Cu3Au-type Ni3Mn, Co substituting for Mn (Co_Mn), 1/8 substitution | LDA (VWN) | net spin moment of the cell 36.94 μB | largest spin moment on one atom 3.141 μB
GaBN2 [P3m1], neutral B-site vacancy (V_B), periodic cell with 36 atoms | TPSS (remark: doubtful: the moment doesn't fit the electron count, so bands are partly filled on this k-mesh) | net spin moment of the cell 2.316 μB | largest spin moment on one atom 0.369 μB